First-principles data

The Sn-N pair (Sn_Hf–N_O) in baddeleyite-type HfO2 (charge 0, spin 1/2, on the O site with 3 Hf at a mean 2.08 Å, about C1 symmetry, nucleus: Hf with 6 O at 2.04 to 2.25 Å and 1 N at 2.19 Å, 2.19 Å from the atom with the most spin) was studied in r2SCAN on HSE06 geometries (remark: this charge is never the stable one), where its net unpaired spin inside the atomic Voronoi polyhedron equals -0.010 electrons.